{"compound": "Sr2TiGaO6", "space_group": "Fm-3m", "system": "V_Sr^{0}, 30-atom cell, from the pure elements", "method": "HSE", "remark": "doubtful: it includes the strain energy of another functional's geometry", "formation energy [eV]": 11.0}
{"compound": "SrLaAuGe", "space_group": "F-43m", "system": "V_La^{0}, 32-atom cell, from the pure elements", "method": "PET-MAD-S 1.6 (machine-learned potential)", "formation energy [eV]": 2.6}
{"compound": "Cd5ZnS4Se2", "space_group": "P3m1", "system": "V_S^{0} (site 1 of 4), 36-atom cell, from the pure elements", "method": "PET-OMat-S (machine-learned potential)", "formation energy [eV]": 2.8}
{"compound": "Rh3PtAl4", "space_group": "P4/mmm", "system": "Pt_Al^{0} (next to 8 Rh), 32-atom cell, from the pure elements", "method": "HSE", "remark": "doubtful: it includes the strain energy of another functional's geometry", "formation energy [eV]": 2.9}
{"compound": "CoBiAsO5", "space_group": "P-1", "system": "neutral Li interstitial, 32-atom cell, from the pure elements", "method": "r²SCAN", "formation energy [eV]": -0.5}
{"compound": "YGaI4", "space_group": "C2/m", "system": "neutral I vacancy (next to 2 Ga and 1 Y), 36-atom cell, from the pure elements", "method": "rVV10", "remark": "doubtful", "formation energy [eV]": 3.1}
{"compound": "Sc2CuGa2", "space_group": "P4/mbm", "system": "Ga_Cu^{0}, 30-atom cell, from the pure elements", "method": "GGA-PBEsol", "formation energy [eV]": -0.7}
{"compound": "La2YLuO6", "space_group": "R3", "system": "Lu_La^{0} (site 2 of 2), 30-atom cell, from the pure elements", "method": "GGA-PBEsol", "formation energy [eV]": -0.3}
{"compound": "Hf5Sn3", "space_group": "P63/mcm", "system": "B_i^{0}, 32-atom cell, Hf-rich", "method": "GGA-PBEsol", "formation energy [eV]": -2.2}
{"compound": "Rb2AgBr3Cl", "space_group": "Amm2", "system": "V_Cl^{0}, 28-atom cell, from the pure elements", "method": "GGA-PBEsol", "formation energy [eV]": 1.1}
{"compound": "Cs2As3", "space_group": "Fmmm", "system": "Cs_i^{0}, 30-atom cell, Cs-rich", "method": "HSE", "remark": "doubtful: it includes the strain energy of another functional's geometry", "formation energy [eV]": 0.7}
{"compound": "Ti5MnIr6", "space_group": "Immm", "system": "V_Ir^{0} (13-fold site), 24-atom cell, from the pure elements", "method": "SevenNet-l3i5 (machine-learned potential)", "formation energy [eV]": 2.5}
{"compound": "In2TiO5", "space_group": "Cmcm", "system": "V_In^{0}, 48-atom cell, from the pure elements", "method": "LDA", "remark": "doubtful: it includes the strain energy of another functional's geometry", "formation energy [eV]": 9.1}
{"compound": "Ti2Ni3Cu3", "space_group": "R32", "system": "neutral Ni-on-Ti antisite, 32-atom cell, from the pure elements", "method": "MACE-MPA-0 (machine-learned potential)", "formation energy [eV]": 1.4}
{"compound": "Ag2PO4", "space_group": "I4/mmm", "system": "H_i^{0}, 28-atom cell, from the pure elements", "method": "SevenNet-l3i5 (machine-learned potential)", "formation energy [eV]": -1.6}
{"compound": "MoCo2Al", "space_group": "Fm-3m", "system": "Al_Co^{0}, 32-atom cell, from the pure elements", "method": "BEEF-vdW", "remark": "doubtful", "formation energy [eV]": 0.7}